{"formula": "one Hf atom on free-standing monolayer 1H-MoS2 with a 21.8° tilt boundary of pentagons and heptagons, with S-S bonds", "xc": "r2SCAN+rVV10", "remark": "this method missed its lab check", "binding energy (at its deepest site, against the free atom, positive if bound) [eV]": 8.54, "energy relative to bulk Hf (at its deepest site) [eV]": -1.86, "energy relative to an adatom on the pristine sheet (at its deepest site) [eV]": -5.74}
{"formula": "Cu adatom on free-standing graphene with a divacancy", "xc": "RPBE on r2SCAN+rVV10 geometries", "remark": "the same calculation in r2SCAN+rVV10 missed its lab check", "binding energy (at its deepest site, against the free atom, positive if bound) [eV]": 3.81, "energy relative to an adatom on the pristine sheet (at its deepest site) [eV]": -3.91}
{"formula": "Cu", "sg": "Fm-3m", "case": "substitutional Ru-S pair (both on Cu sites), 108-site supercell, 3.80 Å apart, on lattice sites 3.57 Å apart, sharing 4 host neighbours", "xc": "DFT (r2SCAN)", "remark": "this method missed its lab check on indium's pairs in Cu and Ag", "binding energy (positive if they attract) [eV]": -0.083}
{"formula": "lone lead adatom on suspended monolayer 1H-MoS2 with one Mo vacancy and its entire first S coordination shell of six atoms also vacant", "xc": "RPBE on r2SCAN+rVV10 geometries", "remark": "the same calculation in r2SCAN+rVV10 missed its lab check; the empty opening is metastable", "binding energy (at its deepest site, against the free atom, positive if bound) [eV]": 5.91, "energy relative to an adatom on the pristine sheet (at its deepest site) [eV]": -5.31}
{"formula": "CuAl2", "sg": "I4/mcm", "case": "pair of O atoms occupying interstitial sites, θ phase structure, 96-site supercell, 2.59 Å apart, sharing 2 host neighbours, each O beside 4 Al", "xc": "PBEsol on rescaled r2SCAN geometries", "remark": "not checked against measurements", "binding energy (positive if they attract) [eV]": 0.394}
{"formula": "one Bi atom on a substrate-free GaSe single layer with an isolated Se vacancy in the uppermost Se plane", "xc": "r2SCAN+rVV10", "remark": "this method missed its lab check; may not be converged", "binding energy (at its deepest site, against the free atom, positive if bound) [eV]": 2.86, "energy relative to the free atom (at the transition state for passing through) [eV]": 1.07, "energy relative to bulk Bi (at its deepest site) [eV]": -0.31, "energy relative to bulk Bi (at the transition state for passing through) [eV]": 3.62, "energy relative to an adatom on the pristine sheet (at its deepest site) [eV]": -2.63, "energy relative to an adatom on the pristine sheet (at the transition state for passing through) [eV]": 1.30}
{"formula": "single Al atom on defective monolayer h-BN (free-standing, 4-atom vacancy: one N and its three first neighbours)", "xc": "HSE06+rVV10 on r2SCAN+rVV10 geometries", "remark": "the same calculation in r2SCAN+rVV10 missed its lab check", "binding energy (at its deepest site, against the free atom, positive if bound) [eV]": 8.86, "energy relative to an adatom on the pristine sheet (at its deepest site) [eV]": -8.54}
{"formula": "one Ru atom on a free-standing 1H-MoTe2 monolayer with a top-bottom Te vacancy pair at the closest possible separation", "xc": "HSE06+rVV10 on r2SCAN+rVV10 geometries", "remark": "the same calculation in r2SCAN+rVV10 missed its lab check", "binding energy (at its deepest site, against the free atom, positive if bound) [eV]": 5.09, "energy relative to the free atom (at the transition state for passing through) [eV]": -4.71, "energy relative to an adatom on the pristine sheet (at its deepest site) [eV]": -2.63, "energy relative to an adatom on the pristine sheet (at the transition state for passing through) [eV]": -2.25}